Computed values

compound	symmetry	system	functional	remark	result
Cs2MgSi	Cmcm	-	DFT-HSE06	-	calculated E_g^dir 0.685 eV
C6Al2Cl10N2S4	P-1	at 1.5 GPa	r²SCAN+D3(BJ)	-	minimum optical phonon frequency ω_min at the Γ point (imaginary modes negative) 36.45 1/cm
Heusler FeCo2Ge	-	+1% biaxial strain in the (001) plane	DFT-r2SCAN	-	V/N 12 Å3/atom
Sc3Pt2In	P4/mmm	-	PET-OMat-S (machine-learned potential)	without LO-TO splitting	highest phonon wavenumber at q = 0 (without LO–TO splitting) 260 1/cm